Calculated properties

We ran HSE06 ΔSCF on r²SCAN+rVV10 geometries on a C atom (bonded to O and 2 C; one of 2 alike) of intact adsorbed acetylacetone (enol) on OH-terminated α-Al₂O₃(11̄02) with terminal and bridging OH densities of 4.1 and 4.1 nm⁻², respectively (surface coverage 0.82 nm⁻²) (remark: not checked against measurements; at best metastable, as a reacted form is lower; less sure, as electrons probably drifted into a level that the hole pulls down) and found that its C 1s CLS relative to the C bonded to O and 2 C in gas-phase acetylacetone (Hacac), with C–O bond 1.25 Å and C–C bonds 1.43 to 1.50 Å is -0.24 eV.
When a freestanding (111) thin film (t = 0.43 nm) of cubic RhAl (#221) (5 atomic planes, both outermost planes Al, [101̄] transport at 300 K) is calculated with DFT-r2SCAN (remark: not checked against measurements), the Sharvin conductance per unit width is 3.21 G₀/nm, the G_ballistic/A is 0.579 ×10¹⁵ S/m², the ballistic conductance per area normalized to the bulk value is 1.41 and the fraction of bulk conductivity at the same constant scattering time is 0.850.
We ran r²SCAN+rVV10 on the reaction Ca(C2H5)* + F* + C2H6(g) → Ca(C2H5)2* + HF(g) at a top Ca atom (originally bonded to 7 F) on (111) surface of CaF₂ (1.52 nm² supercell) (remark: not checked against measurements) and found that its energy change on ligand uptake is 3.35 eV.
We ran PBEsol on r²SCAN+rVV10 geometries on a shorted capacitor of polar (Pca21) ZrO2 (001) between Mo(110) electrodes (8 cation planes thick, bcc Mo strained to fit the film, abrupt single-domain model, polarization counted from cubic fluorite, with 1/2 O added and 1/2 H added for each outermost cation at its top interface, polarized toward the top interface) (remark: not checked against measurements; includes any change in the interface's reconstruction) and found that its energy change from the stoichiometric interface relative to O₂ and H₂ at 0 K, uncorrected is -4.58 eV per OH added.
We ran rev-vdW-DF2 on the band of the bend of OH bonded to Si (mixed with the motion of the slab's own bonds; the lower in wavenumber of 2 such; one mode per cell) at the reacting site after the step O-HfCl3* + N2H4 → O-HfCl2(NHNH2)* + HCl (earlier: HfCl4 binds at O-H and loses Cl as HCl) on α-cristobalite SiO₂(101) with a single-silanol density of 4.9 nm⁻² (1.6 nm² surface cell) (remark: not checked against measurements; the product may have lower forms; less sure, as it couples to atoms that were held) and found that its out-of-plane IR intensity per cell is 100 km/mol.
When the reaction Ni(acac)2* → Ni(CH3C(O)CHC(CH2)O)(acac)* + H* on Ni/Si-terminated NiSi(111) precovered with 5.2 Cl per nm² (1.54 nm² cell, acac: acetylacetonate) is calculated with optB88-vdW//rev-vdW-DF2 (remark: the same calculation in rev-vdW-DF2 missed its lab check on clean surfaces' barriers; the layer rearranges into a higher form than its reference, and a lower one may exist; the search may have missed a lower arrangement of the layer; any barrier to entering the layer is left out), the apparent activation barrier, referenced to the gas-phase reactant is -0.10 eV.
When one impact of a neutral 15 eV Ar atom on Si(100)-2×1 fully covered by H-Si-Si-H dimers (incident along the normal, aimed at a point 0.1 Å from the middle of the widest gap between the top atoms, on a line that passes 1.91 Å from Si 1.2 Å below the top and 0.15 Å from Si 2.5 Å below the top, slab at 0 K, depth below the host's uppermost atom (above it counts as negative)) is calculated with r²SCAN molecular dynamics (remark: one trajectory, not a mean), the ΔPE at 1.3 fs is -0.02 eV, the ΔPE at 8.9 fs is 0.03 eV, the ΔPE at 16.6 fs is 0.17 eV, the ΔPE at 24.3 fs is 0.74 eV, the ΔPE at 32.3 fs is 2.65 eV and the ΔPE at 41.5 fs is 6.95 eV.
When the Nb-F pair (Nb_Hf–Fᵢ) in monoclinic HfO₂ (spin-1/2 center with charge -1 and roughly C1 symmetry) is calculated with DD-PBE0 on HSE06 geometries, the total spin-up minus spin-down population of the F atoms is 0.01 electrons, the total spin-up minus spin-down population of the Hf atoms is 0.02 electrons, the total spin-up minus spin-down population of the Nb atoms is 0.80 electrons and the total spin-up minus spin-down population of the O atoms is 0.17 electrons.
When cleavage along the (110) plane of cubic CdS (#216) (cleaved between atomic layers 2.08 Å apart, each surface terminated by both Cd and S) is calculated with DFT-r2SCAN, the rigid decohesion energy at an opening of 1.05 Å is 0.836 J/m², the rigid decohesion energy at an opening of 1.4 Å is 1.057 J/m², the rigid decohesion energy at an opening of 1.9 Å is 1.250 J/m², the rigid decohesion energy at an opening of 2.6 Å is 1.373 J/m², the rigid decohesion energy at an opening of 3.6 Å is 1.429 J/m² and the decohesion energy for complete rigid separation is 1.451 J/m².
When an extra Rh atom in borophosphosilicate glass with three B and two P to 14 Si (mean over cells' lowest sites) is calculated with DFT-r2SCAN (remark: not checked against measurements; the glass is a bond-switching model), the trap level Et − Ev (2+/+) is 0.60 eV, the trap level Et − Ev (+/0) is 3.22 eV and the trap level Et − Ev (0/−) is 3.68 eV.
We ran G0W0@ωB97X-D3(BJ)//ωB97X-D3(BJ) on gaseous Ti(OiPr) (name: isopropoxotitanium) (remark: not checked against measurements; a ground state's spin is unsure) and found that its negative of the energy of occupied level 1 relative to vacuum, counted from the highest, degenerate levels grouped is 6.5 eV, its negative of the energy of occupied level 2 relative to vacuum, counted from the highest, degenerate levels grouped is 6.8 eV, its negative of the energy of occupied level 3 relative to vacuum, counted from the highest, degenerate levels grouped is 9.9 eV, its negative of the energy of occupied level 4 relative to vacuum, counted from the highest, degenerate levels grouped is 12.7 eV, its negative of the energy of occupied level 5 relative to vacuum, counted from the highest, degenerate levels grouped is 13.3 eV and its negative of the energy of occupied level 6 relative to vacuum, counted from the highest, degenerate levels grouped is 13.7 eV.
When H2O adsorbed on Ru/Si-terminated CsCl-type RuSi(110) precovered with 14.4 Si per nm² (0.97 nm² cell) is calculated with rev-vdW-DF2 (remark: this method missed its lab check on clean surfaces; it binds differently on the clean surface), the ΔE_ads relative to the clean surface (positive = weaker adsorption) is 0.24 eV.